Q: What does HISS give for an Al vacancy near the pseudomorphic Al0.25Ga0.75N/GaN(0001) interface (6.1 Å into the Al0.25Ga0.75N from interface 2, the N face, (000-1), of GaN against Al0.25Ga0.75N, at a site bonded to 4 N, Fermi level at the VBM of GaN, against fcc Al) (remark: one site in one model; not converged with the cell's size; a hybrid's energy for a metal is a doubtful reference; not checked against measurements)?
A: The E_f (q = -3) is 16.39 eV.